DFT results

tetragonal Mg4NiPd (P4/mmm, #123) | r2SCAN (remark: metallic, and in good metals electrons carry most of the heat) | Pugh's ratio B/G 1.80 | longitudinal sound velocity 5.13 km s⁻¹ | transverse speed of sound 2.89 km s⁻¹ | average sound velocity 3.22 km s⁻¹ | θ_Debye 372 K | glass limit of κ_lat 0.91 W m⁻¹ K⁻¹
tetragonal Ti2Fe2CoIrGa2 (P-4m2, #115) | r2SCAN (remark: metallic, and in good metals electrons carry most of the heat) | Pugh's ratio B/G 1.54 | longitudinal sound velocity 6.12 km s⁻¹ | transverse speed of sound 3.61 km s⁻¹ | average sound velocity 4.00 km s⁻¹ | θ_Debye 512 K | glass limit of κ_lat 1.4 W m⁻¹ K⁻¹
cubic SrLaAl4 (F-43m, #216) | r2SCAN (remark: metallic, and in good metals electrons carry most of the heat) | Pugh's ratio B/G 1.38 | longitudinal sound velocity 5.43 km s⁻¹ | transverse speed of sound 3.30 km s⁻¹ | average sound velocity 3.64 km s⁻¹ | θ_Debye 382 K | glass limit of κ_lat 0.83 W m⁻¹ K⁻¹
orthorhombic Ti2Rh5Ge (Pbam, #55) | r2SCAN (remark: metallic, and in good metals electrons carry most of the heat) | Pugh's ratio B/G 2.19 | longitudinal sound velocity 6.13 km s⁻¹ | transverse speed of sound 3.27 km s⁻¹ | average sound velocity 3.65 km s⁻¹ | θ_Debye 451 K | glass limit of κ_lat 1.2 W m⁻¹ K⁻¹
tetragonal HfFe4Ge6 (I-42m, #121) | r2SCAN | Pugh's ratio B/G 1.36 | longitudinal sound velocity 5.34 km s⁻¹ | transverse speed of sound 3.25 km s⁻¹ | average sound velocity 3.59 km s⁻¹ | θ_Debye 437 K | glass limit of κ_lat 1.1 W m⁻¹ K⁻¹
hexagonal Ce3(BO3)2Cl3 (P6_3/m, #176) | r²SCAN+U | Pugh's ratio B/G 2.54 | longitudinal sound velocity 4.52 km s⁻¹ | transverse speed of sound 2.30 km s⁻¹ | average sound velocity 2.57 km s⁻¹ | θ_Debye 308 K | glass limit of κ_lat 0.82 W m⁻¹ K⁻¹
monoclinic La4Bi2AsTe (P2/m, #10) | r²SCAN+rVV10 (remark: metallic, and in good metals electrons carry most of the heat) | Pugh's ratio B/G 1.76 | longitudinal sound velocity 3.81 km s⁻¹ | transverse speed of sound 2.17 km s⁻¹ | average sound velocity 2.41 km s⁻¹ | θ_Debye 222 K | glass limit of κ_lat 0.43 W m⁻¹ K⁻¹
orthorhombic Pd2PtAs (Cmcm, #63) | r2SCAN (remark: metallic, and in good metals electrons carry most of the heat) | Pugh's ratio B/G 6.47 | longitudinal sound velocity 4.04 km s⁻¹ | transverse speed of sound 1.45 km s⁻¹ | average sound velocity 1.64 km s⁻¹ | θ_Debye 196 K | glass limit of κ_lat 0.62 W m⁻¹ K⁻¹
orthorhombic Sc5Ru6Sn (Cmmm, #65) | r2SCAN (remark: metallic, and in good metals electrons carry most of the heat) | Pugh's ratio B/G 2.35 | longitudinal sound velocity 5.59 km s⁻¹ | transverse speed of sound 2.91 km s⁻¹ | average sound velocity 3.26 km s⁻¹ | θ_Debye 383 K | glass limit of κ_lat 0.99 W m⁻¹ K⁻¹
tetragonal Sc2Rh4ZnAl (P4/mmm, #123) | r2SCAN (remark: metallic, and in good metals electrons carry most of the heat) | Pugh's ratio B/G 2.20 | longitudinal sound velocity 5.78 km s⁻¹ | transverse speed of sound 3.08 km s⁻¹ | average sound velocity 3.44 km s⁻¹ | θ_Debye 417 K | glass limit of κ_lat 1.1 W m⁻¹ K⁻¹
trigonal BaSnTeO6 (P312, #149) | r2SCAN | Pugh's ratio B/G 2.27 | longitudinal sound velocity 5.18 km s⁻¹ | transverse speed of sound 2.73 km s⁻¹ | average sound velocity 3.05 km s⁻¹ | θ_Debye 361 K | glass limit of κ_lat 0.93 W m⁻¹ K⁻¹
trigonal HfZrCSe (P-3m1, #164) | r2SCAN (remark: metallic, and in good metals electrons carry most of the heat) | Pugh's ratio B/G 1.42 | longitudinal sound velocity 5.84 km s⁻¹ | transverse speed of sound 3.52 km s⁻¹ | average sound velocity 3.89 km s⁻¹ | θ_Debye 458 K | glass limit of κ_lat 1.1 W m⁻¹ K⁻¹
C10H11CdNO8 (P-1) | r²SCAN+rVV10 | Pugh's ratio B/G 2.78 | longitudinal sound velocity 4.18 km s⁻¹ | transverse speed of sound 2.06 km s⁻¹ | average sound velocity 2.32 km s⁻¹ | θ_Debye 329 K | glass limit of κ_lat 1.1 W m⁻¹ K⁻¹
monoclinic TiTa3Nb (C2/m, #12) | r2SCAN (remark: metallic, and in good metals electrons carry most of the heat) | Pugh's ratio B/G 3.53 | longitudinal sound velocity 4.37 km s⁻¹ | transverse speed of sound 1.98 km s⁻¹ | average sound velocity 2.23 km s⁻¹ | θ_Debye 255 K | glass limit of κ_lat 0.68 W m⁻¹ K⁻¹
monoclinic Sc6As3P2S (C2/m, #12) | r2SCAN (remark: metallic, and in good metals electrons carry most of the heat) | Pugh's ratio B/G 1.43 | longitudinal sound velocity 6.71 km s⁻¹ | transverse speed of sound 4.04 km s⁻¹ | average sound velocity 4.47 km s⁻¹ | θ_Debye 494 K | glass limit of κ_lat 1.1 W m⁻¹ K⁻¹
cubic ScCo5 (F-43m, #216) | r2SCAN (remark: metallic, and in good metals electrons carry most of the heat) | Pugh's ratio B/G 2.66 | longitudinal sound velocity 5.77 km s⁻¹ | transverse speed of sound 2.89 km s⁻¹ | average sound velocity 3.24 km s⁻¹ | θ_Debye 415 K | glass limit of κ_lat 1.2 W m⁻¹ K⁻¹
CuInSnSe4 (Imma) | r²SCAN+rVV10 | Pugh's ratio B/G 2.59 | longitudinal sound velocity 4.12 km s⁻¹ | transverse speed of sound 2.08 km s⁻¹ | average sound velocity 2.33 km s⁻¹ | θ_Debye 241 K | glass limit of κ_lat 0.56 W m⁻¹ K⁻¹
monoclinic Sr3Ni2Sb4 (C2/m, #12) | r²SCAN+rVV10 (remark: metallic, and in good metals electrons carry most of the heat) | Pugh's ratio B/G 1.86 | longitudinal sound velocity 3.91 km s⁻¹ | transverse speed of sound 2.19 km s⁻¹ | average sound velocity 2.44 km s⁻¹ | θ_Debye 241 K | glass limit of κ_lat 0.51 W m⁻¹ K⁻¹
rhombohedral Sc4Rh3Pd (R-3m, #166) | r2SCAN (remark: metallic, and in good metals electrons carry most of the heat) | Pugh's ratio B/G 5.01 | longitudinal sound velocity 4.96 km s⁻¹ | transverse speed of sound 1.97 km s⁻¹ | average sound velocity 2.23 km s⁻¹ | θ_Debye 259 K | glass limit of κ_lat 0.75 W m⁻¹ K⁻¹
tetragonal CeB4 (P4/mbm, #127) | r2SCAN (remark: metallic, and in good metals electrons carry most of the heat) | Pugh's ratio B/G 1.02 | longitudinal sound velocity 8.45 km s⁻¹ | transverse speed of sound 5.51 km s⁻¹ | average sound velocity 6.04 km s⁻¹ | θ_Debye 821 K | glass limit of κ_lat 2.3 W m⁻¹ K⁻¹
tetragonal Cu4HfSe4 (I-42m, #121) | r2SCAN | Pugh's ratio B/G 2.11 | longitudinal sound velocity 4.02 km s⁻¹ | transverse speed of sound 2.17 km s⁻¹ | average sound velocity 2.42 km s⁻¹ | θ_Debye 263 K | glass limit of κ_lat 0.62 W m⁻¹ K⁻¹
orthorhombic V6CrRu5 (Immm, #71) | r2SCAN (remark: metallic, and in good metals electrons carry most of the heat) | Pugh's ratio B/G 2.01 | longitudinal sound velocity 6.46 km s⁻¹ | transverse speed of sound 3.53 km s⁻¹ | average sound velocity 3.94 km s⁻¹ | θ_Debye 495 K | glass limit of κ_lat 1.3 W m⁻¹ K⁻¹
hexagonal Y3Mg3IrCuAg (P-6, #174) | r2SCAN (remark: metallic, and in good metals electrons carry most of the heat) | Pugh's ratio B/G 2.96 | longitudinal sound velocity 4.04 km s⁻¹ | transverse speed of sound 1.95 km s⁻¹ | average sound velocity 2.19 km s⁻¹ | θ_Debye 233 K | glass limit of κ_lat 0.56 W m⁻¹ K⁻¹
tetragonal ZrTiSe (P4/nmm, #129) | r2SCAN (remark: metallic, and in good metals electrons carry most of the heat) | Pugh's ratio B/G 1.98 | longitudinal sound velocity 4.85 km s⁻¹ | transverse speed of sound 2.67 km s⁻¹ | average sound velocity 2.97 km s⁻¹ | θ_Debye 327 K | glass limit of κ_lat 0.77 W m⁻¹ K⁻¹